DFT results

We ran HSE06 on monoclinic LiGaSeS in No. 9 and found that its calculated E_g is 3.6 eV. When tetragonal CaThV2O8 in No. 119 is calculated with r2SCAN, the O 2p electron count per atom (filled states) is 4.8 and the band center ε_2p − E_VBM of occupied O states is -1.80 eV. When tetragonal MnFe2Co in No. 139 is calculated with r2SCAN, the reflectance (λ = 450 nm) is 62 %, the reflectance (λ = 550 nm) is 58 %, the reflectance (λ = 633 nm) is 58 % and the reflectance (λ = 650 nm) is 58 %. We ran r2SCAN on rhombohedral AgRuCl6 in No. 148 and found that its Ag-site V_zz is -1.15 ×10²¹ V/m², its Ag-site field-gradient asymmetry parameter is 0.25, its Ru-site V_zz is 1.41 ×10²¹ V/m², its Ru-site field-gradient asymmetry parameter is 0.04, its absolute value of the nuclear quadrupole coupling constant of ruthenium is 15.6 MHz and its highest-frequency Ru NQR line is 4.69 MHz. When triclinic C10H8O4N6 in No. 2 is calculated with r2SCAN+rVV10, the E_form is -0.1 eV per atom. When orthorhombic Rb2Cu2ZrTe4 in No. 21 is calculated with r2SCAN+rVV10, the Te 5s electron count per atom (filled states) is 1.8, the band center ε_5s − E_VBM of occupied Te states is -10.84 eV, the Te 5p electron count per atom (filled states) is 4.7 and the band center ε_5p − E_VBM of occupied Te states is -2.41 eV. When Sr3PdCu3 in C2/m is calculated with r2SCAN, the DOS at the Fermi level is 0.41 per eV per atom. We ran r2SCAN+rVV10 on monoclinic BiInS2 in No. 12 and found that its C46 is -3.8 GPa. We ran r2SCAN+rVV10 on triclinic C15H11NO2S6 in No. 2 and found that its hole mass along an axis tilted 26° from [110] is 4.0 mₑ, its hole mass along an axis tilted 17° from [10−1] is 6.8 mₑ and its hole effective mass at 20° from the normal to the ac plane is 13 mₑ. We ran r2SCAN+rVV10 on monoclinic C10H12F2O2S in No. 4 and found that its effective electron mass in the a direction is 1.3 mₑ and its m_e* along b is 4.1 mₑ. When CoPd6Ag in P4/mmm is calculated with r2SCAN, the Co-site V_zz is -2.80 ×10²¹ V/m², the Co-site field-gradient asymmetry parameter is 0.00, the absolute value of the nuclear quadrupole coupling constant of cobalt is 28.4 MHz, the highest-frequency Co NQR line is 6.08 MHz, the Ag-site V_zz is 0.60 ×10²¹ V/m² and the Ag-site field-gradient asymmetry parameter is 0.00. When trigonal LaUTiO6 in No. 163 is calculated with r2SCAN+U, the electron eff. mass (ab plane) is 6.7 mₑ. When tetragonal CoNiPt2 in No. 123 is calculated with r2SCAN, the partial DOS of Co 3d states at E_F per eV and Co atom is 0.82, the partial DOS of Ni 3d states at E_F per eV and Ni atom is 0.86 and the partial DOS of Pt 5d states at E_F per eV and Pt atom is 0.43. When Rb2Ag2PuSe4 in C2/m is calculated with r2SCAN+rVV10 shifted to the HSE06 gap, the refractive index n_b at 589 nm is 2.40, the principal refractive index at 589 nm (8° from a) is 2.42 and the n (λ = 589 nm, E nearly ⊥ ab) is 2.53. We ran r2SCAN+rVV10 on CsYMgSe3 in P21/m and found that its electron DOS effective mass is 0.90 mₑ, its effective density of states in the conduction band at 300 K is 2.2e+19 cm⁻³, its CB1–CB2 separation is 0.43 eV, its m_h is 1.4 mₑ, its density of states effective mass of holes is 1.9 mₑ and its N_v at 300 K is 6.8e+19 cm⁻³. When hexagonal SmIrIn in No. 189 is calculated with r2SCAN, the CIE 1976 lightness is 75, the a* (CIELAB colour) is 2, the yellowness (b*) is -6 and the metric chroma C*_ab is 6. We ran r2SCAN+rVV10 on rhombohedral AgTa4Te8 in No. 166 and found that its Ta–Te nearest-neighbor distance is 2.79 Å and its Ag–Te nearest-neighbor distance is 2.93 Å. When trigonal Ti2N2S in No. 164 is calculated with r2SCAN, the volume is 12 Å³ per atom. When orthorhombic Y3O2F5 in No. 62 is calculated with r2SCAN, the effective mass of electrons is 0.85 mₑ. When monoclinic Rb3AgPu2S6 in No. 12 is calculated with r2SCAN+rVV10 shifted to the HSE06 gap, the principal refractive index at 589 nm (18° from a) is 2.14, the refractive index n_b at 589 nm is 2.53 and the refractive index (589 nm, 35° from c) is 2.26. We ran r2SCAN on orthorhombic Mn6FeRu in No. 65 and found that its DOS at the Fermi level is 0.34 per eV per atom. When orthorhombic Sc4Co3Pt in No. 47 is calculated with r2SCAN, the Pt local moment is 0.07 Bohr magnetons. When trigonal K3NaZn2F8 in No. 164 is calculated with r2SCAN, the volume is 16 Å³ per atom. We ran r2SCAN+U on triclinic CaLaFeVO6 in No. 1 and found that its E_above_hull is 26 meV atom⁻¹ and its mass per unit volume is 5.50 g cm⁻³. We ran r2SCAN on monoclinic Fe3Rh2 in No. 12 and found that its shortest Fe–Fe bond length is 2.53 Å and its Fe–Rh nearest-neighbor distance is 2.54 Å. We ran r2SCAN on tetragonal La2MgZn3Ga4 in No. 115 and found that its volume is 20 Å³ per atom. We ran r2SCAN on HfPdGe in P-62m and found that its wavelength of the reflectance dip is 650 nm and its reflectance at the dip is 45 %. We ran r2SCAN on monoclinic FePd3Au in No. 15 and found that its bulk resistivity times mean free path along the axis where the product is largest is 17.1 ×10⁻¹⁶ Ω m² and its current spin polarization is 57 %. We ran r2SCAN on IrPtZn5 in P4/mmm and found that its real permittivity ε′ at 633 nm is -8.6 and its dielectric loss factor ε″ at 633 nm wavelength is 19. When Y3Pd4Ge4 in Immm is calculated with r2SCAN, the E_form is -0.9 eV per atom. We ran r2SCAN on orthorhombic SrSn in No. 63 and found that its incompressibility is 36 GPa. We ran r2SCAN on WMoCr in P3m1 and found that its Drude plasma frequency is 5.89 eV, its root-mean-square Fermi velocity is 6.65 ×10⁵ m/s, its ρ_0 × λ is 9.90 ×10⁻¹⁶ Ω m², its smallest principal plasma frequency is 5.79 eV, its maximum plasma frequency is 6.09 eV and its resistivity scaling figure of merit ρλ for the best axis is 9.22 ×10⁻¹⁶ Ω m².